Computed values

With AM05, we obtain for calcite-type MgCO3 a theoretical minimum direct band gap of 5.625 eV.
Calculations on Cr2AlC (R3m) with r2SCAN+rVV10 yield a cell volume per atom of 10.9 Å³/atom.
With HSE06@PBE, we obtain for SnGe4SiN8 (Pm, No. 6) (+5.4% shear deformation between [100] and [010]) a theoretical energy band gap of 3.31 eV.
With GGA-PBEsol, we obtain for fergusonite YNbO4 (C2/c, No. 15) (+1.12% shear deformation between [100] and [010]) a hole effective mass (harmonic mean over directions) of 1.771 m0, a strain energy of 0.293 meV per atom and a shear component of the stress tensor of 0.699 GPa.
With r2SCAN+D3(BJ), we obtain for Mg2CdCl6 (C2/m, No. 12) a cell volume per atom of 22.9 Å³/atom.
Calculations on keatite (SiO2) (uniaxial strain ε = +1.5% along [001]) with GGA-PBEsol yield a mean lateral strain ε_lat of -0.325 %.
With PET-OMat-S (machine-learned potential), we obtain for Ga5NAs3P (R3m, No. 160) a single-crystal elastic constant C44 of 35.80 GPa, a polycrystalline Poisson's ratio ν (Hill average) of 0.277, an empirical-model Hv of 5.491 GPa, a longitudinal wave speed cL in a polycrystal of 4.880 km/s, a transverse wave speed cT in a polycrystalline solid of 2.709 km/s and a θD from the mean sound velocity of 327.1 K.
With r²SCAN, we obtain for SrMn3O4 (P4/mmm) a mass density of 4.795 g/cm³, a nearest-neighbor distance averaged over all atoms of 2.043 Å, a cell length a of 5.633 Å, a lattice parameter c of 3.453 Å and an average nearest-neighbor distance at the 4-coordinate Mn site of 1.974 Å.
With r2SCAN+rVV10, we obtain for SnBr2 (P4_2/mnm, No. 136) a heat of formation of -0.98 eV atom⁻¹. Experimentally, SnBr2 (Pnma) has a formation enthalpy of -63.6 kcal/mol (single crystal, 298 K).
With PET-OMat-S (machine-learned potential), we obtain for PtTeO (P4/mmm) a cell volume per atom of 17.7 Å³/atom.
Calculations on TaFe7 (Fm-3m, No. 225) (in the TaPd7 lattice) with OFR2 yield a net magnetization of 2.09 μB per atom.
Calculations on PbCd3S4 (Pm, No. 6) (ε_biax = +2.25% in the (001) plane) with GGA-PBEsol yield a cell volume per atom of 26.7 Å³/atom.